{"formula": "Al5Co2", "sg": "P6_3/mmc", "case": "S in an interstitial position (S_i)", "xc": "r²SCAN", "interstitial sulfur binding energy [eV]": -1.91, "volume occupied by a single inserted S atom [Å³]": 16.8, "M_tot(host cell + one S atom) − M_tot(host cell) [μ_B]": 0.00}
{"formula": "Sr15AgCu8O24", "sg": "C2", "xc": "r²SCAN+U", "formation energy [eV atom⁻¹]": -2.24}
{"formula": "antiperovskite SnMn3N", "xc": "r²SCAN", "formation energy [eV atom⁻¹]": -0.33}
{"formula": "COS (carbonyl sulfide)", "sg": "R3m", "xc": "r²SCAN", "r2SCAN electronic dielectric constant": 2.53}